Calculated properties

MnIr$_{3}$Al$_{2}$ in P-3m1
functional: PBEsol
energy of formation: -0.69 eV per atom

ordered Sc$_{0.4}$In$_{0.4}$Ga$_{0.2}$N in R3m
functional: PET-OMat-S (machine-learned potential)
energy of formation: -0.65 eV per atom

Mo2VReS8 in Imm2
functional: LDA
remark: doubtful: it includes the strain energy of another functional's geometry
energy of formation: -1.05 eV per atom

FeRh$_{2}$Al in P4/mmm
functional: PBEsol
energy of formation: -0.54 eV per atom

FeCo3Ge in Cmcm
functional: r2SCAN+rVV10
energy of formation: -0.16 eV per atom

Hf3Zr2NbN6 in P3m1
functional: SOGGA11
energy of formation: -1.69 eV per atom

Sr$_{2}$Pt$_{3}$ZnGe$_{4}$ in P-4m2
functional: r2SCAN
energy of formation: -0.76 eV per atom

Nb2Al in I4/mmm
functional: PBEsol
energy of formation: -0.16 eV per atom

Rb$_{2}$NbO$_{3}$F in I4mm
functional: BLYP
remark: doubtful: it includes the strain energy of another functional's geometry
energy of formation: -2.63 eV per atom

AgCeCu$_{2}$ in P6$_{3}$/mmc
functional: MACE-MPA-0 (machine-learned potential)
energy of formation: -0.09 eV per atom

CaC2-III in C2/m
functional: r2SCAN
remark: doubtful: it includes the strain energy of another functional's geometry
energy of formation: -0.21 eV per atom
lab value: CaC2 (I4/mmm): formation enthalpy -62.7 kJ/mol (298 K)

Pd$_{4}$Te$_{3}$SeI$_{8}$ in Cm
functional: LDA
remark: doubtful: it includes the strain energy of another functional's geometry
energy of formation: -0.55 eV per atom

TiAlO3 in R3m
functional: RPA@r2SCAN
energy of formation: -2.77 eV per atom

KAl$_{6}$ in Pm-3m
functional: PBEsol
energy of formation: 0.40 eV per atom

TiCdMg$_{2}$ in P4/mmm
functional: PET-MAD-S 1.6 (machine-learned potential)
energy of formation: 0.05 eV per atom

FePt$_{4}$PdAs in P4/mmm
functional: SevenNet-0 (machine-learned potential)
energy of formation: -0.20 eV per atom

Ag2ZnGeS2Se2 in Fmm2, orthorhombic
functional: HSE06
remark: doubtful: it includes the strain energy of another functional's geometry
energy of formation: -0.43 eV per atom

Eu$_{4}$MgIn$_{3}$ in R-3m
functional: PET-OMat-S (machine-learned potential)
energy of formation: -0.42 eV per atom

Sr$_{3}$MoS$_{6}$ in C2/m
functional: SevenNet-0 (machine-learned potential)
remark: doubtful: it relaxed to a cell whose proportions differ from the given one's by over 8%
energy of formation: -1.32 eV per atom

Sc$_{5}$Ag$_{4}$Tl in P4/mmm
functional: r2SCAN
energy of formation: -0.31 eV per atom

YGa$_{2}$AlN$_{4}$ in I-4
functional: SCAN
remark: doubtful: it includes the strain energy of another functional's geometry
energy of formation: -0.99 eV per atom

IrCo$_{2}$PdSi$_{4}$ in Pmmm
functional: PBEsol
energy of formation: -0.37 eV per atom

NbCr$_{8}$ in I4/mmm
functional: r2SCAN
energy of formation: 0.31 eV per atom

MnSnNi$_{6}$ in P4/mmm
functional: SOGGA
remark: doubtful: it includes the strain energy of another functional's geometry
energy of formation: -0.16 eV per atom